Computed values

| Crystal | Symmetry | Case | Functional | Remark | Work function [eV] | experimental value |
|---|---|---|---|---|---|---|
| FeCoNi | P3m1 | (11-20) surface, 6.1 Å film | DFT-LDA | - | 4.3 | - |
| WTaSe4 | C2/m, #12 | 2D form, number of layers: 2 | PBE+D3(BJ) | - | 5.3 | - |
| Hf2NbN3 | Immm | (001) surface, 4.7 Å film | revPBE | - | 3.2 | - |
| NbSSe | R3m, #160 | 2D form, number of layers: 2 | vdW-DF-cx | doubtful | 5.9 | - |
| MoFeSi2 | - | film with its surfaces parallel to the (001) planes, thickness ≈ 9 Å, indices referred to the ordered cell | DFT (PBEsol) | - | 3.9 | - |
| ordered Hf0.25Ti0.75 | Imm2, #44 | (100) surface plane, slab thickness = 4.5 Å | revPBE | - | 2.6 | - |
| CuCoSi4 | R-3m, #166 | (11-20) surface plane, slab thickness = 3.9 Å | DFT (PBE) | - | 4.5 | - |
| orthorhombic palladium monosilicide | - | (010) surface plane, slab thickness = 3.4 Å | r2SCAN meta-GGA | - | 4.6 | - |
| TiS2 (titanium disulfide) | P-3m1, #164 | 2D form, number of layers: 3 | PBE+D3(BJ) | - | 5.8 | - |
| RuMnP2 | P21/m, #11 | (001) surface plane, slab thickness = 6.0 Å | DFT (PBE) | doubtful | 5.1 | - |
| RuNi | P4/mmm, #123 | (101) surface plane, slab thickness = 8.5 Å | AM05 | - | 5.0 | - |
| NiPdGeSi | Pmn21, #31 | (100) surface plane, slab thickness = 5.2 Å | rSCAN | - | 4.6 | - |
| TaGe2 | P6222 | (0001) surface, 6.7 Å film | DFT (PBE) | - | 4.5 | - |
| Rh3Hf | Pm-3m, #221 | (111) surface plane, slab thickness = 6.8 Å | r2SCAN meta-GGA | - | 4.6 | - |
| Ta2PdS3Se3 | - | substitutional P impurity at the Se site (P_Se) (site 1 of 3) in a sheet, 1-in-9 replacement | r2SCAN meta-GGA | - | 5.6 | - |
| SnInCu2Au2 | I4mm, #107 | (100) surface plane, slab thickness = 4.0 Å | DFT (PBEsol) | - | 4.4 | - |
| B2 FeCo | - | (110) surface plane, slab thickness = 6.0 Å | DFT (PBEsol) | - | 4.9 | - |
| ZrTiSi2 | P21/m | (010) surface, 5.5 Å film | DFT (PBE) | - | 3.9 | - |
| Al4CuPt | Cmme, #67 | (110) surface plane, slab thickness = 4.5 Å | DFT (PBE) | - | 4.4 | - |
| Ni2LaGe2 | I4/mmm, #139 | (100) surface plane, slab thickness = 6.2 Å | DFT (PBEsol) | - | 3.8 | - |
| Janus PtSSe | - | 2D form, number of layers: 3 | PBE+D3(BJ) | doubtful | 4.4 | - |
| Al4CuTi | P4/nmm, #129 | (100) surface plane, slab thickness = 4.0 Å | DFT (PBE) | - | 3.8 | - |
| D023 hafnium trialuminide | - | (100) surface plane, slab thickness = 9.8 Å | DFT (PBE) | - | 4.3 | - |
| MoN | P63/mmc | (10-10) surface, 9.9 Å film | r2SCAN meta-GGA | - | 4.8 | MoN (phase not stated): work function = 5.33 eV (capacitor top electrode material) |